Calculated properties

## antipolar o-ZrO2 (001) film (Pbca, freestanding, 6 cation layers thick), 10.1 × 5.3 × 5.1 Å indexing cell, bare, 1 Zr replaced by Ge per 53 Å² cell, dopants in the middle layers
LDA on r²SCAN+rVV10 geometries results
remark: not checked against measurements
solution energy (rutile GeO2 consumed, monoclinic ZrO2 formed): 1.039 eV per Ge
magnitude of the doping-induced change in the vacuum-level step: 0.13 eV

## zinc-blende SiGe (F-43m), Fe on Si's site, an ordered alloy, charge -1, spin 5/2, about Td symmetry, nucleus: Fe with 4 Ge at 2.43 Å, part of the defect and with the most spin
HSE06 hybrid DFT results
remark: transition-metal guests' couplings missed their lab check; the ground state is unsure; the orbital term is left out, and may be large
smallest-magnitude eigenvalue of the iron-57 hyperfine A-tensor: -6.27 MHz
⁵⁷Fe hyperfine coupling constant A_2 (principal values A_1, A_2, A_3 in order of magnitude): -6.27 MHz
largest-magnitude principal component of A(⁵⁷Fe): -6.27 MHz
core-electron contribution to the iron-57 contact hyperfine constant: -23.4 MHz

## (0001)-oriented wurtzite Al0.86B0.14N between shorted (111)-oriented tantalum electrodes, 8 cation layers, ordered zigzag-chain alloy, bcc Ta electrodes lattice-matched to the film, monodomain
r²SCAN+rVV10 results
remark: not checked against measurements
lowest eigenvalue of the in-plane strain tensor of the electrode matched to the film (tension positive): -0.7 %
higher principal misfit strain in the electrode fitted to the film (+ tensile, − compressive): -0.4 %

## polar orthorhombic HfO2 (space group 29) with cation-site Ag at 6.25% and compensating O vacancies on 4.69% of the O sublattice, unstressed, one Hf30Ag2O61 SQS, uniform polarization inversion, polar → tetragonal → reversed polar
r²SCAN+rVV10 results
remark: the tetragonal structure is no minimum here, so the path may pass by others
volume per cation site (TS): 33.25 Å^3
calculated bandgap energy (at the transition state): 3.2 eV

## Al(C2H5)3* → Al(C2H5)2* + C2H5* on the (111) face of Al3Sc, Al/Sc-terminated, with 5.2 I nm⁻² preadsorbed, slab area 1.16 × 10⁻¹⁴ cm² per cell
harmonic transition-state theory on RPBE//rev-vdW-DF2 results
remark: the saddle has no imaginary mode on a rigid slab; any barrier to entering the layer is left out; may be too fast, as any rise to the separated fragments isn't counted
decadic logarithm of the reactive sticking coefficient at 300 °C in the absence of blocking by the layer: -16.1

## monoclinic zirconia, (Ca_Zr + Ge_Zr) complex, ground-state structure at each charge state q
DD-r²SCAN results
remark: not checked against measurements
algebraically smallest eigenvalue of P_ij, the elastic dipole tensor, in the -2 charge state with E_F at the valence-band edge (positive if the crystal expands): -6.4 eV
elastic dipole tensor, middle principal component, q = -2, E_F at VBM, positive if the defect expands the lattice: 5.0 eV
highest elastic dipole principal value for the defect with charge -2, Fermi level at the top of the valence band (expansion positive): 15.1 eV

## the aqueous equilibrium [Hg(C3H4N2)(H2O)5]²⁺ + C3H4N2 ⇌ [Hg(C3H4N2)2(H2O)2]²⁺ + 3 H2O, ligand, in any protonation state: imidazole
r²SCAN-D4/SMD//B3LYP-D4 with no outer waters results
remark: the same calculation in ωB97M-V/SMD missed its lab check; the method's mean absolute error on like measurements is 10.1 log units
log10 K_assoc at T = 25 °C: 11.1

## am-In2O3, In atom (bonded to 6 O; 3.95 Å from the defect) at an O vacancy holding one H (charge +1; as H on metal; the missing O was bonded to 4 In; nearest metals In at 2.1 Å, In at 2.1 Å, In at 2.4 Å, In at 2.5 Å and In at 3.5 Å)
HSE06 on r²SCAN geometries results
remark: such values missed their lab check, which had only other elements; a learned potential made the glass
¹¹⁵In NMR quadrupolar coupling parameter C_Q: -100 MHz

## amorphous Ga-Zn-O with Ga:Zn = 2:1, O atom (bonded to 3 Ga; 3.43 Å from the defect) at an O vacancy with one H 2.5 Å away (charge -1; as H on metal; the missing O was bonded to 2 Ga and 2 Zn; the metals nearest to the vacant site are Zn at 1.6 Å, Ga at 2.1 Å, Ga at 2.2 Å, Zn at 2.4 Å and Ga at 3.6 Å)
HSE06 on r²SCAN geometries results
remark: such values missed their lab check; a learned potential made the glass; metals trap two of the electrons
¹⁷O quadrupole coupling C_Q (eQV_zz/h): 6.74 MHz

## oxidation of the Si–Ge bond in SiGe (modeled by the cluster SiH(GeH3)(OH)-GeH3) by H2O2 combined with NH3 in aqueous solution, nonconcerted oxidation, 3 additional explicit H₂O, 1 M preformed etchant complex
ωB97M-V/SMD//B3LYP-D4 results
remark: this method missed its lab check; the change with temperature is unreliable; ωB97M-V's barriers for Ge and SiGe are far above those from measured etch rates
overall free-energy barrier ΔG‡ (80 °C, largest climb from the reactants or any earlier minimum): 58.1 kJ mol⁻¹
common logarithm of the transition-state theory (TST) rate per bond per second with 1 molar pre-associated etchant at 80 °C: 4.3

## pristine Cu(111) surface, reaction SiH2* → SiH* + H* (further dissociation; following SiH4 → SiH3* + H* and then SiH3* → SiH2* + H*; the grafted Si is bonded to three Cu of the surface), slab model with a 0.88 nm² lateral cell
RPBE//r²SCAN+rVV10 results
remark: not checked against measurements
barrier height: 0.24 eV
reverse reaction barrier: 0.23 eV

## wurtzite aluminum nitride (P6_3mc, No. 186), (Be_Al + V_Al) complex, ground-state structure at each charge state q
DD-r²SCAN results
remark: the spin is unsure; the pair may not be bound; not checked against measurements
(-1/-2) level relative to the valence band maximum: 2.84 eV
pressure dependence of the (-1/-2) level above E_V, d(E_T − E_V)/dP: 7 meV/GPa
rate of change with pressure of E_C − E_T for the (-1/-2) level: 37 meV/GPa